Relaxed structures from a DFT study of interstitial H in amorphous InGaZnO4

They can include metastable forms and reference structures, such as a clean host or a free molecule. Learned potentials proposed many of the starting structures, and made any amorphous part.

A periodic cell (Ga24HIn24O96Zn24, charge +1), relaxed in r2SCAN:
169
Lattice="12.9229 0 0 0 12.9229 0 0 0 12.9229" pbc="T T T"
O 4.515 5.031 0
Ga 11.222 2.023 0.092
O 9.738 3.11 0.135
O 1.908 6.855 0.078
O 8.399 8.35 0.104
Ga 12.79 10.731 0.318
In 3.77 0.522 0.699
O 1.689 4.017 0.813
O 11.381 9.695 0.835
O 6.468 10.537 0.915
O 10.9 0.242 0.957
O 8.191 5.339 0.974
Ga 9.123 6.958 1.213
In 6.668 8.523 1.232
O 8.116 0.013 1.265
Ga 3.44 4.25 1.383
O 3.492 11.199 1.362
O 4.668 8.059 1.474
Zn 6.688 1.234 1.552
Ga 0.099 0.697 1.723
O 12.107 2.351 1.742
O 0.378 11.778 1.673
Ga 1.811 6.96 1.939
O 2.05 0.919 2.028
In 12.792 4.371 2.003
In 8.955 3.688 2.105
H 11.303 7.337 2.058
Ga 5.281 11.21 2.06
Ga 9.59 0.091 2.284
O 6.963 2.964 2.293
O 3.172 5.808 2.424
O 5.183 0.064 2.5
O 10.467 7.473 2.539
O 7.675 7.368 2.635
Zn 2.103 11.828 2.591
O 2.162 8.642 2.675
Zn 10.912 9.808 2.682
O 3.942 3.161 2.83
O 0.324 6.322 2.792
O 10.841 4.329 2.92
Ga 3.968 8.699 3.039
O 10.216 11.58 3.253
O 9.395 1.655 3.372
O 5.112 10.092 3.502
O 12.628 0.709 3.637
Ga 5.684 3.275 3.599
In 2.149 2.24 3.785
In 11.403 2.398 3.901
O 0.532 3.487 3.89
O 5.833 5.072 3.99
Zn 4.102 5.868 4.112
Zn 10.647 6.013 4.052
Ga 7.301 6.202 4.062
O 8.796 5.137 4.22
Zn 1.205 9.4 4.192
O 12.165 9.835 4.17
Zn 4.891 0.209 4.337
O 1.639 11.288 4.317
O 4.372 7.798 4.58
Zn 0.872 6.205 4.729
In 12.367 11.92 4.698
O 5.869 1.875 4.779
O 8.186 9.722 4.761
Zn 7.862 1.435 4.868
Zn 6.203 9.17 4.893
Zn 9.183 11.324 4.861
O 3.167 0.987 4.988
O 12.142 5.565 5.511
O 2.691 5.692 5.489
O 7.132 7.354 5.526
O 10.386 7.515 5.51
O 1.063 8.03 5.615
Zn 11.916 8.682 5.718
Zn 9.394 4.078 5.769
Ga 8.748 8.315 5.768
O 7.997 12.599 5.769
O 11.084 2.921 5.919
Zn 12.887 3.833 6.002
Zn 3.077 7.705 6.03
O 7.971 2.897 6.096
O 10.748 11.877 6.114
In 2.572 12.112 6.088
O 4.824 12.316 6.097
O 1.752 3.047 6.371
O 0.541 12.71 6.466
O 2.579 10.104 6.71
In 4.594 1.539 6.806
O 5.914 9.703 6.785
Zn 6.513 11.616 6.75
Ga 2.897 4.43 6.851
Zn 11.057 6.178 6.987
O 4.536 3.642 7.134
O 12.218 9.663 7.406
Zn 1.156 9.129 7.477
In 9.277 12.508 7.547
O 9.769 4.817 7.613
O 8.646 8.529 7.59
O 4.076 7.77 7.743
Zn 4.194 9.894 7.68
O 2.894 0.578 7.794
Ga 7.721 2.305 7.782
In 6.51 7.941 7.795
O 6.338 1.131 7.903
In 1.056 1.644 7.862
In 12.202 11.766 7.869
O 12.827 3.57 8.186
O 9.311 1.505 8.282
In 10.887 2.853 8.313
O 2.357 5.377 8.364
O 6.814 6.009 8.445
O 11.382 7.222 8.511
O 7.542 11.741 8.521
O 12.075 0.93 8.619
Zn 5.699 4.357 8.583
In 10.393 9.09 8.657
Ga 8.459 5.195 8.893
O 10.34 11.229 8.886
Ga 2.982 7.006 9.001
O 7.557 3.571 9.106
O 1.435 8.073 9.118
O 4.053 10.823 9.343
Zn 0.866 4.645 9.393
O 0.836 11.71 9.472
Ga 6.468 0.01 9.572
Ga 12.697 7.492 9.741
O 6.212 8.628 9.829
In 2.976 12.661 9.797
O 4.809 0.657 10.059
O 1.549 1.504 10.115
O 4.781 3.677 10.141
Zn 8.365 10.815 10.134
O 10.337 3.671 10.242
O 9.104 8.99 10.354
O 8.848 5.967 10.521
Ga 5.259 10.072 10.503
In 12.666 0.43 10.604
O 12.815 5.916 10.65
O 3.714 6.548 10.628
O 11.911 8.953 10.559
Zn 0.414 10.25 10.596
O 7.45 1.077 10.756
O 6.533 11.347 10.887
In 7.645 7.602 10.978
In 8.756 2.599 11.118
O 1.959 4.36 11.097
Ga 3.804 4.759 11.127
O 10.603 1.088 11.369
In 5.542 2.095 11.403
In 10.692 5.273 11.559
O 12.038 11.619 11.755
O 4.157 9.429 11.882
O 2.838 12.374 11.94
In 1.763 2.463 12.044
O 9.121 11.146 11.989
O 6.978 3.524 12.078
In 10.283 9.023 12.117
Ga 10.371 12.379 12.239
Ga 0.913 5.45 12.278
O 6.239 6.873 12.385
O 1.27 9.917 12.359
In 4.049 7.38 12.526
O 0.109 1.349 12.557
Ga 2.943 10.644 12.555
O 3.704 2.433 12.715
Zn 7.24 11.965 12.663
O 10.503 6.936 12.768
O 5.736 0.576 12.917
O 12.278 4.639 12.856
Ga 6.622 5.098 12.867

A periodic cell (Ga24HIn24O96Zn24, charge +1), relaxed in HSE06:
169
Lattice="12.9229 0 0 0 12.9229 0 0 0 12.9229" pbc="T T T"
O 4.51 5.023 0.001
Ga 11.226 2 0.093
O 1.92 6.852 0.088
O 8.386 8.339 0.104
O 9.721 3.044 0.172
Ga 12.814 10.715 0.288
In 3.762 0.507 0.67
O 1.688 4.027 0.817
O 11.408 9.677 0.816
O 10.92 0.222 0.959
O 8.195 5.317 0.968
O 6.484 10.543 0.953
O 8.133 0.059 1.207
Ga 9.119 6.934 1.194
In 6.686 8.537 1.257
O 3.495 11.198 1.348
Ga 3.431 4.283 1.389
Zn 6.676 1.234 1.535
O 4.69 8.067 1.458
O 0.383 11.759 1.649
Ga 0.082 0.672 1.726
O 12.126 2.336 1.727
Ga 1.812 6.958 1.944
O 2.042 0.903 2.016
In 12.786 4.353 2.006
H 11.294 7.268 2.025
In 8.958 3.668 2.103
Ga 5.268 11.204 2.071
Ga 9.578 0.115 2.262
O 6.969 2.96 2.294
O 3.19 5.832 2.427
O 5.171 0.056 2.497
O 10.459 7.354 2.506
O 7.665 7.347 2.624
Zn 10.984 9.951 2.64
Zn 2.098 11.82 2.579
O 2.172 8.634 2.685
O 3.945 3.18 2.818
O 0.344 6.29 2.794
O 10.839 4.28 2.922
Ga 3.98 8.669 3.033
O 10.136 11.591 3.226
O 9.39 1.655 3.363
O 5.111 10.068 3.494
O 12.567 0.67 3.615
Ga 5.693 3.282 3.589
In 2.173 2.237 3.732
In 11.4 2.381 3.892
O 0.543 3.442 3.876
O 5.843 5.069 3.995
Zn 10.649 5.992 4.043
Zn 4.108 5.854 4.126
Ga 7.314 6.195 4.066
O 8.807 5.136 4.239
Zn 1.224 9.423 4.201
O 12.179 9.886 4.168
Zn 4.873 0.249 4.333
O 1.658 11.314 4.324
O 4.368 7.784 4.58
Zn 0.862 6.213 4.742
O 5.866 1.892 4.771
O 8.177 9.729 4.794
In 12.404 11.942 4.759
Zn 7.857 1.434 4.879
Zn 6.204 9.171 4.909
Zn 9.176 11.331 4.861
O 3.151 1.019 4.994
O 12.138 5.556 5.515
O 2.687 5.675 5.499
O 7.144 7.354 5.52
O 10.395 7.533 5.513
O 1.071 8.044 5.612
Zn 11.906 8.72 5.704
Zn 9.4 4.053 5.781
Ga 8.751 8.313 5.767
O 7.999 12.601 5.783
O 11.085 2.901 5.9
Zn 12.865 3.811 6.005
Zn 3.082 7.669 6.033
O 7.967 2.89 6.104
O 10.753 11.892 6.118
In 2.578 12.136 6.099
O 4.816 12.343 6.094
O 1.716 3.057 6.432
O 0.546 12.709 6.492
O 2.565 10.148 6.731
In 4.59 1.543 6.82
O 5.906 9.703 6.803
Zn 6.502 11.63 6.759
Ga 2.878 4.425 6.87
Zn 11.042 6.184 6.984
O 4.512 3.632 7.146
O 12.213 9.682 7.402
Zn 1.15 9.138 7.468
In 9.278 12.512 7.543
O 9.774 4.81 7.626
O 8.654 8.526 7.588
Zn 4.173 9.882 7.691
O 2.892 0.59 7.802
Ga 7.721 2.305 7.787
O 4.044 7.779 7.755
In 6.535 7.964 7.808
O 6.333 1.137 7.902
In 1.051 1.649 7.895
In 12.198 11.771 7.887
O 12.795 3.558 8.231
O 9.318 1.507 8.262
In 10.874 2.85 8.36
O 2.347 5.388 8.374
O 6.805 6.024 8.417
O 11.389 7.243 8.499
O 7.548 11.761 8.526
O 12.081 0.924 8.639
Zn 5.69 4.361 8.582
In 10.388 9.091 8.658
Ga 8.438 5.204 8.873
O 10.33 11.223 8.867
Ga 2.964 7.015 9.016
O 7.541 3.587 9.081
O 1.421 8.083 9.121
Zn 0.857 4.654 9.397
O 4.069 10.828 9.354
O 0.833 11.713 9.47
Ga 6.479 0.023 9.575
Ga 12.687 7.505 9.741
O 6.234 8.632 9.836
In 2.993 12.664 9.793
O 4.818 0.657 10.056
O 1.558 1.495 10.118
Zn 8.377 10.82 10.136
O 4.779 3.694 10.156
O 10.321 3.661 10.287
O 9.106 8.989 10.354
O 8.852 5.979 10.489
Ga 5.279 10.076 10.502
In 12.682 0.424 10.609
O 3.693 6.551 10.641
O 11.906 8.96 10.56
Zn 0.429 10.24 10.581
O 7.447 1.109 10.742
O 12.806 5.93 10.652
O 6.55 11.35 10.891
In 7.657 7.599 10.985
O 1.946 4.365 11.109
Ga 3.79 4.763 11.138
In 8.751 2.599 11.175
O 10.609 1.073 11.376
In 5.531 2.099 11.395
In 10.715 5.304 11.518
O 12.058 11.622 11.751
O 4.182 9.424 11.879
O 2.854 12.354 11.924
In 1.756 2.471 12.039
O 9.153 11.129 11.993
O 6.968 3.516 12.079
In 10.273 9.027 12.115
Ga 10.391 12.369 12.239
Ga 0.91 5.459 12.291
O 1.293 9.91 12.338
O 6.244 6.848 12.361
O 0.111 1.362 12.533
In 4.072 7.379 12.523
Ga 2.963 10.632 12.542
O 3.683 2.406 12.689
O 10.474 6.947 12.718
Zn 7.241 11.954 12.672
O 5.718 0.584 12.908
O 12.267 4.682 12.872
Ga 6.628 5.091 12.862

A periodic cell (Ga24HIn24O96Zn24, charge +1), relaxed in r2SCAN:
169
Lattice="12.9229 0 0 0 12.9229 0 0 0 12.9229" pbc="T T T"
O 5.788 0.638 0.02
O 4.633 5.114 0.03
O 9.833 3.316 0.119
O 12.361 4.746 0.056
O 1.978 6.904 0.105
Ga 11.222 2.072 0.155
Ga 12.743 10.748 0.356
In 3.813 0.559 0.723
O 8.673 8.516 0.71
O 1.747 4.063 0.85
O 11.405 9.636 0.841
O 6.438 10.49 0.896
O 10.87 0.32 0.982
O 8.092 5.525 1.231
Ga 9.415 6.89 1.182
In 6.765 8.471 1.335
O 3.461 11.252 1.325
O 8.123 12.911 1.34
Ga 3.516 4.252 1.392
O 4.697 8.156 1.403
Zn 6.709 1.22 1.636
Ga 0.138 0.741 1.742
O 0.368 11.825 1.669
O 12.151 2.392 1.768
O 2.074 0.94 2.015
Ga 1.899 6.961 1.975
Ga 5.241 11.164 2.029
In 12.829 4.42 2.094
O 6.933 2.993 2.313
In 8.914 3.798 2.271
Ga 9.602 0.132 2.352
O 3.293 5.829 2.419
O 5.187 0.031 2.498
Zn 2.093 11.816 2.594
O 10.376 7.301 2.671
O 2.219 8.644 2.708
Zn 11.116 9.057 2.65
O 3.948 3.145 2.851
O 0.446 6.322 2.868
O 10.866 4.312 3.014
Ga 4.04 8.642 3.053
O 6.868 7.667 3.254
O 9.383 1.746 3.378
O 10.332 11.775 3.404
O 5.031 10.144 3.524
O 12.725 0.752 3.666
Ga 5.666 3.227 3.66
In 2.143 2.227 3.787
In 11.433 2.385 3.92
O 0.554 3.5 3.942
Zn 10.668 6.04 4.1
O 12.151 9.739 4.128
O 5.776 4.96 4.238
O 8.724 5.132 4.172
Zn 4.085 5.839 4.17
Zn 1.221 9.387 4.208
Zn 4.875 0.11 4.343
Ga 7.182 6.164 4.273
O 1.555 11.295 4.307
O 4.342 7.764 4.626
In 12.244 11.893 4.578
Zn 6.322 9.076 4.679
Zn 7.865 1.379 4.849
O 5.862 1.786 4.788
Zn 0.876 6.238 4.793
Zn 9.215 11.231 4.838
O 8.248 9.63 4.909
O 3.167 0.969 4.979
O 2.668 5.695 5.543
O 12.153 5.579 5.577
Zn 9.421 4.051 5.681
O 10.417 7.525 5.659
O 1.05 8.059 5.676
O 8.004 12.545 5.741
Zn 11.91 8.746 5.774
O 11.107 2.904 5.942
O 7.275 7.082 5.907
O 7.987 2.879 6.026
Zn 12.907 3.845 6.012
Zn 3.043 7.741 6.042
Ga 8.76 8.25 5.969
In 2.476 12.143 6.073
O 4.78 12.278 6.129
O 10.757 11.782 6.176
O 1.757 3.047 6.403
O 0.476 12.754 6.46
O 5.873 9.681 6.603
O 2.515 10.153 6.739
Zn 6.518 11.562 6.681
In 4.569 1.519 6.776
Ga 2.892 4.432 6.884
Zn 11.112 6.218 7.062
O 4.532 3.637 7.151
O 9.755 4.832 7.49
Zn 1.151 9.141 7.544
O 12.188 9.618 7.521
In 9.249 12.474 7.54
Zn 4.218 10.054 7.556
Ga 7.708 2.284 7.704
O 4.033 7.797 7.747
In 6.332 7.949 7.687
O 2.863 0.607 7.787
O 8.607 8.545 7.774
O 6.311 1.145 7.881
In 1.021 1.652 7.861
In 12.186 11.774 7.869
O 9.289 1.499 8.243
O 12.816 3.602 8.216
In 10.885 2.831 8.262
O 2.4 5.361 8.425
O 7.493 11.753 8.512
Zn 5.637 4.306 8.617
Ga 8.389 5.195 8.644
O 12.048 0.952 8.651
O 11.211 7.147 8.726
O 6.763 6.164 8.783
In 10.362 9.149 8.767
O 7.494 3.63 8.943
Ga 2.968 7.022 9.025
O 10.306 11.268 8.956
O 1.377 8.026 9.151
O 4.066 10.962 9.244
Zn 0.898 4.633 9.434
O 0.786 11.751 9.496
Ga 6.439 0.064 9.554
H 9.891 6.628 9.665
O 6.074 8.764 9.68
Ga 12.646 7.495 9.844
In 2.98 12.749 9.792
O 4.809 0.749 10.09
O 1.542 1.559 10.127
O 9.127 6.146 10.101
Zn 8.29 10.835 10.146
O 4.8 3.708 10.216
O 10.316 3.681 10.191
In 7.457 7.501 10.547
O 8.953 8.979 10.467
Ga 5.203 10.191 10.451
In 12.658 0.472 10.628
O 3.772 6.601 10.642
O 11.831 8.985 10.591
Zn 0.312 10.309 10.621
O 7.44 1.176 10.703
O 12.853 5.896 10.705
O 6.499 11.425 10.902
O 2.02 4.394 11.145
In 8.813 2.592 11.154
Ga 3.854 4.824 11.19
O 10.552 1.147 11.427
In 5.604 2.159 11.45
In 10.82 5.095 11.627
O 4.078 9.528 11.791
O 11.996 11.676 11.801
O 2.83 12.473 11.936
O 7.088 3.673 12.034
O 9.09 11.188 12.002
In 1.812 2.481 12.072
In 10.139 9.088 12.197
Ga 1.001 5.478 12.346
O 6.439 6.98 12.306
O 1.227 9.983 12.35
Ga 10.334 12.427 12.284
O 0.097 1.429 12.545
O 10.355 6.871 12.507
In 4.074 7.51 12.495
Ga 2.886 10.729 12.527
Zn 7.22 11.94 12.726
O 3.754 2.509 12.78
Ga 6.675 5.197 12.918

A periodic cell (Ga24HIn24O96Zn24, charge +1), relaxed in HSE06:
169
Lattice="12.9229 0 0 0 12.9229 0 0 0 12.9229" pbc="T T T"
O 5.782 0.644 0.018
O 4.636 5.099 0.035
O 12.369 4.77 0.069
O 1.994 6.901 0.113
Ga 11.233 2.06 0.157
O 9.842 3.296 0.152
Ga 12.745 10.739 0.339
In 3.81 0.544 0.696
O 8.656 8.49 0.685
O 11.405 9.629 0.819
O 1.758 4.075 0.851
O 6.45 10.497 0.931
O 10.9 0.306 0.992
O 8.101 5.509 1.226
Ga 9.411 6.878 1.17
O 8.154 0.009 1.317
O 3.461 11.253 1.311
Ga 3.516 4.285 1.398
O 4.722 8.146 1.391
In 6.777 8.493 1.367
Zn 6.712 1.208 1.628
O 0.383 11.819 1.638
Ga 0.119 0.718 1.767
O 12.178 2.382 1.757
O 2.067 0.932 2.008
Ga 1.9 6.96 1.977
Ga 5.226 11.163 2.036
In 12.838 4.405 2.096
O 6.964 2.974 2.333
In 8.927 3.79 2.27
Ga 9.62 0.129 2.351
O 3.304 5.848 2.427
O 5.173 0.026 2.493
O 10.382 7.3 2.648
Zn 11.121 9.061 2.638
Zn 2.088 11.813 2.586
O 2.231 8.634 2.716
O 3.963 3.166 2.839
O 0.462 6.296 2.867
O 10.874 4.293 3.007
Ga 4.052 8.613 3.044
O 6.877 7.661 3.256
O 9.403 1.734 3.375
O 10.314 11.752 3.398
O 5.03 10.12 3.509
O 12.663 0.718 3.656
In 2.176 2.234 3.736
Ga 5.685 3.232 3.655
In 11.438 2.382 3.917
O 0.57 3.462 3.927
Zn 10.666 6.04 4.083
O 12.158 9.741 4.126
O 5.794 4.961 4.234
O 8.74 5.137 4.179
Zn 4.096 5.828 4.181
Zn 1.235 9.401 4.216
Zn 4.855 0.146 4.339
Ga 7.197 6.165 4.282
O 1.55 11.312 4.307
O 4.347 7.753 4.623
In 12.222 11.881 4.592
Zn 6.317 9.073 4.691
Zn 7.865 1.376 4.85
O 5.858 1.796 4.781
Zn 0.875 6.242 4.8
Zn 9.196 11.237 4.84
O 8.243 9.627 4.908
O 3.145 0.996 4.983
O 12.155 5.578 5.576
O 2.672 5.678 5.55
Zn 9.425 4.032 5.69
O 10.417 7.532 5.658
O 1.07 8.064 5.678
Zn 11.911 8.752 5.772
O 8.001 12.546 5.752
O 11.109 2.896 5.93
O 7.275 7.097 5.907
O 7.982 2.874 6.018
Zn 12.888 3.834 6.018
Zn 3.057 7.702 6.046
Ga 8.763 8.257 5.967
In 2.457 12.165 6.073
O 4.763 12.302 6.122
O 10.751 11.787 6.179
O 1.721 3.059 6.456
O 0.462 12.757 6.471
O 5.863 9.691 6.618
Zn 6.497 11.583 6.695
In 4.559 1.514 6.784
O 2.496 10.196 6.755
Ga 2.874 4.425 6.9
Zn 11.093 6.213 7.057
O 4.506 3.62 7.156
O 9.751 4.825 7.5
Zn 1.147 9.149 7.54
O 12.182 9.627 7.517
In 9.246 12.477 7.539
Zn 4.193 10.044 7.568
Ga 7.704 2.287 7.695
In 6.348 7.976 7.695
O 2.854 0.613 7.787
O 4.019 7.811 7.761
O 8.615 8.566 7.765
O 6.305 1.153 7.875
In 1.008 1.647 7.878
In 12.177 11.777 7.871
O 9.291 1.505 8.208
In 10.873 2.829 8.3
O 12.787 3.592 8.255
O 2.397 5.372 8.432
O 7.496 11.774 8.518
Zn 5.618 4.292 8.616
Ga 8.373 5.207 8.634
O 12.043 0.952 8.669
O 11.21 7.157 8.72
O 6.767 6.197 8.773
In 10.363 9.15 8.765
O 7.469 3.652 8.897
O 10.298 11.261 8.935
Ga 2.959 7.031 9.037
O 1.365 8.026 9.151
O 4.071 10.969 9.257
Zn 0.893 4.643 9.435
O 0.765 11.75 9.488
Ga 6.452 0.081 9.558
H 9.879 6.629 9.654
O 6.088 8.778 9.683
Ga 12.637 7.498 9.841
In 2.998 12.759 9.786
O 4.82 0.752 10.088
O 1.556 1.542 10.12
O 9.118 6.152 10.083
Zn 8.297 10.836 10.148
O 4.808 3.723 10.238
O 10.294 3.677 10.23
In 7.458 7.501 10.539
O 8.955 8.974 10.465
Ga 5.215 10.202 10.453
In 12.67 0.466 10.624
O 11.822 8.984 10.586
Zn 0.306 10.308 10.616
O 7.438 1.214 10.686
O 12.851 5.906 10.712
O 3.756 6.603 10.655
O 6.513 11.43 10.906
In 8.815 2.587 11.22
O 2.016 4.396 11.152
Ga 3.848 4.828 11.202
In 5.6 2.158 11.449
O 10.53 1.14 11.451
In 10.845 5.096 11.629
O 4.095 9.528 11.794
O 12.006 11.686 11.799
O 2.846 12.456 11.919
O 9.112 11.178 12.005
In 1.81 2.484 12.055
O 7.086 3.655 12.055
In 10.131 9.075 12.191
O 6.441 6.954 12.276
O 1.231 9.983 12.338
Ga 10.347 12.421 12.295
Ga 1.01 5.484 12.355
O 0.084 1.467 12.493
O 10.342 6.858 12.494
In 4.092 7.517 12.49
Ga 2.89 10.721 12.515
Zn 7.235 11.924 12.737
O 3.735 2.475 12.752
Ga 6.685 5.194 12.91
